Simulation summary

Formula; Space group; Case; Method; Remark; CBM effective mass [m₀]
FeLiBr2I2; C2; +1.5% biaxial strain in the (001) plane, other dimensions held; GGA-PBEsol; -; 5.34
C10H10O4Te2; P-1; -; HSE06+D3; -; 1.20
gamma-Ni2SiO4; -; at 20 GPa; GGA-PBEsol; -; 1.25
LiLa2CuO2S2; P-4m2; -; HSE; -; 0.56
C4H8N10O8; P-1; -; vdW-DF3-opt2; doubtful; 4.55
MgSnSeTe; P63mc; -; AK13; doubtful; 0.50
C6H14N2; P21/c; +1.5% biaxial strain in the (001) plane; rVV10; -; 1.37
C5FeO5; C2/c; +1.2% biaxial strain in the (100) plane; r²SCAN+rVV10; -; 3.84
MgSb4O8; P-1; -; TM; -; 1.18
NaClF; I4/mmm; +1.6% biaxial strain in the (110) plane; PBEsol+D3(BJ); -; 1.03
CaB2S4; I4/m; -; GGA-PBEsol; -; 0.50
C2H8N4O3; P21/c; -; TASK; doubtful; 3.99